Simulation summary

zinc-blende BP, lanthanum incorporated on the boron sublattice, charge +1, 1 unpaired electron, La relaxed off the site
functional: HSE06 (partly with r²SCAN force constants) + T-matrix
remark: not checked against measurements; leaves out scattering by the defect's spin or reorientation; rough, as its electronic state depends on the k-points
lowest resonant phonon-scattering frequency (sharp or broad, from the scattering phase shifts): 1.6 THz

bromellite (BeO), silicon incorporated on the beryllium sublattice, neutral
functional: r²SCAN + T-matrix
remark: not checked against measurements
lowest resonant phonon-scattering frequency (sharp or broad, from the scattering phase shifts): 3.2 THz

cubic BN in F-43m, #216, magnesium interstitial, neutral
functional: PBEsol (partly with r²SCAN force constants) + T-matrix
remark: not checked against measurements; from a small supercell, whose images affect the defect strongly
lowest resonant phonon-scattering frequency (sharp or broad, from the scattering phase shifts): 7.0 THz

C in Fd-3m, Sc on C's site, charge +1
functional: HSE06 (partly with r²SCAN force constants) + T-matrix
remark: not checked against measurements; rough, as its electronic state depends on the k-points
lowest resonant phonon-scattering frequency (sharp or broad, from the scattering phase shifts): 4.3 THz

GaAs, silicon interstitial, charge +2
functional: r²SCAN + T-matrix
remark: not checked against measurements; the defect's scattering is probably a little low; a charged defect's resonance can depend on the cell's size
lowest resonant phonon-scattering frequency (sharp or broad, from the scattering phase shifts): 3.7 THz

4H-SiC in P6_3mc, #186, iron interstitial, 4H polytype, charge +2
functional: HSE06 (partly with r²SCAN force constants) + T-matrix
remark: not checked against measurements; the defect's scattering is probably a little low; a charged defect's resonance can depend on the cell's size
lowest resonant phonon-scattering frequency (sharp or broad, from the scattering phase shifts): 9.9 THz

wurtzite InN in P63mc, Si on In's site, charge +1
functional: HSE06 (partly with r²SCAN force constants) + T-matrix
remark: not checked against measurements; the defect's scattering is probably a little low; a charged defect's resonance can depend on the cell's size
lowest resonant phonon-scattering frequency (sharp or broad, from the scattering phase shifts): 4.9 THz

zinc-blende GeSi in F-43m, Mg on Si's site, ordered model, neutral, 2 unpaired electrons
functional: r²SCAN + T-matrix
remark: not checked against measurements; leaves out scattering by the defect's spin or reorientation; the change in the bonds probably reaches beyond the atoms calculated; rough, as its electronic state depends on the k-points; the real, disordered material conducts heat much less well; sensitive to a small gap between the defect's levels
lowest resonant phonon-scattering frequency (sharp or broad, from the scattering phase shifts): 2.1 THz

monoclinic HfO2, arsenic incorporated on the oxygen sublattice, threefold O site, charge +1, As relaxed off the site, like an interstitial beside a vacancy
functional: HSE06 (partly with r²SCAN force constants) + T-matrix
remark: not checked against measurements; the defect's scattering is probably a little low; a charged defect's resonance can depend on the cell's size; the host's anharmonic force constants fit less well than usual
lowest resonant phonon-scattering frequency (sharp or broad, from the scattering phase shifts): 2.1 THz

GaSb, carbon incorporated on the gallium sublattice, charge +1
functional: PBEsol (partly with r²SCAN force constants) + T-matrix
remark: not checked against measurements; the defect's scattering is probably a little low; a charged defect's resonance can depend on the cell's size; the host's gap nearly or wholly closes in this functional; sensitive to a small gap between the defect's levels
lowest resonant phonon-scattering frequency (sharp or broad, from the scattering phase shifts): 2.5 THz

MgO, arsenic incorporated on the oxygen sublattice, neutral, 1 unpaired electron
functional: r²SCAN + T-matrix
remark: not checked against measurements; leaves out scattering by the defect's spin or reorientation
lowest resonant phonon-scattering frequency (sharp or broad, from the scattering phase shifts): 4.5 THz

GaP, chlorine incorporated on the phosphorus sublattice, neutral, Cl relaxed off the site
functional: HSE06 (partly with r²SCAN force constants) + T-matrix
remark: not checked against measurements; rough, as an atom is too loosely held to be harmonic
lowest resonant phonon-scattering frequency (sharp or broad, from the scattering phase shifts): 1.5 THz

wurtzite AlN in P63mc, Zr on Al's site, charge +1
functional: PBEsol (partly with r²SCAN force constants) + T-matrix
remark: not checked against measurements; the defect's scattering is probably a little low; a charged defect's resonance can depend on the cell's size
lowest resonant phonon-scattering frequency (sharp or broad, from the scattering phase shifts): 3.9 THz

bixbyite In2O3, copper incorporated on the indium sublattice, S6-symmetric In site, neutral, 2 unpaired electrons
functional: PBEsol (partly with r²SCAN force constants) + T-matrix
remark: not checked against measurements; leaves out scattering by the defect's spin or reorientation
lowest resonant phonon-scattering frequency (sharp or broad, from the scattering phase shifts): 4.5 THz

alpha-Ga2O3 in R-3c, #167, phosphorus incorporated on the oxygen sublattice, charge +5, P relaxed off the site, like an interstitial beside a vacancy
functional: PBEsol (partly with r²SCAN force constants) + T-matrix
remark: not checked against measurements; the defect's scattering is probably a little low; a charged defect's resonance can depend on the cell's size
lowest resonant phonon-scattering frequency (sharp or broad, from the scattering phase shifts): 2.3 THz